2H-MoTe2 (P63/mmc) with O on 1% of the Te sites (2.6×10²⁰ cm⁻³), bulk layered crystal, periodic array of neutral dopants, at the undoped r2SCAN+rVV10 lattice, no spin-orbit coupling
functional: TASK on r2SCAN+rVV10 geometries
remark: not checked against measurements; other states lie between the host-like edges
calculated E_LUMO − E_HOMO of the doped cell over the sampled k-points: 1.014 eV

4H-SiC (P63mc) with N on 0.781% of the Si sites (3.8×10²⁰ cm⁻³), periodic array of neutral dopants, site beside 4 C (quasi-cubic), at the undoped r2SCAN lattice, site symmetry m, no spin-orbit coupling
functional: TASK on r2SCAN geometries
remark: not checked against measurements; another form is close in energy, and other methods may prefer it; other states lie between the host-like edges
calculated E_LUMO − E_HOMO of the doped cell over the sampled k-points: 0.902 eV